Lu3Co6Ge2 (space group Im-3m) by DFT (PBE) -> formation energy per atom -0.42 eV per atom
Sn2Zr2CGe3 (space group R3m) by DFT (r2SCAN) -> formation energy per atom 0.17 eV per atom
strontium titanium niobium oxide Sr₂TiNbO₆ (space group P4/mmm, No. 123) by vdW-DF-cx -> formation energy per atom -3.44 eV per atom
intermetallic VCo₃ (space group I4/mmm, No. 139) by MACE-MPA-0 (machine-learned potential) -> formation energy per atom -0.13 eV per atom
intermetallic Co₃Ni₄Fe (space group P2/m, No. 10) by DFT (PBE) -> formation energy per atom -0.01 eV per atom
intermetallic TaWRh₆ (space group P4/mmm, No. 123) by DFT (PBEsol) -> formation energy per atom -0.44 eV per atom
silver indium vanadium oxide AgInV₂O₆ (space group Cmcm, No. 63) by PBE+U -> formation energy per atom -1.92 eV per atom
PdCu5Sn2 (space group Pm) by AM05 (remark: doubtful: it includes the strain energy of another functional's geometry) -> formation energy per atom -0.13 eV per atom
intermetallic LiCu₃In₂ (space group P6₃/mmc, No. 194) by DFT (PBE) -> formation energy per atom 0.07 eV per atom
ordered AlSe₀.₅S₀.₅ (space group P3m1, No. 156) by PBE+D3(BJ) -> formation energy per atom -0.78 eV per atom
Ti3Zn (space group Pmm2) by PET-OMat-S (machine-learned potential) -> formation energy per atom -0.04 eV per atom
Cr₂OTeI₂ (space group Pmm2, No. 25) by rev-vdW-DF2 -> formation energy per atom -0.53 eV per atom
tin oxide SnO₂ (space group P3₂21, No. 154) by DFT (PBEsol) -> formation energy per atom -1.37 eV per atom [experimental value: SnO2 (tetragonal, P42/mnm): formation enthalpy -581 kJ/mol (293 K)]
scandium yttrium nitride Sc₅YN₆ (space group P4/mmm, No. 123) by DFT (PBE) (remark: doubtful: it includes the strain energy of another functional's geometry) -> formation energy per atom -1.84 eV per atom
ordered Zr₀.₅Hf₀.₅N (space group P6̄m2, No. 187) by r2SCAN+rVV10 -> formation energy per atom -2.04 eV per atom
ordered W₀.₅Mo₀.₅Se₁.₇₅Te₀.₂₅ (space group P3m1, No. 156) by PBE+D3(BJ) -> formation energy per atom -0.55 eV per atom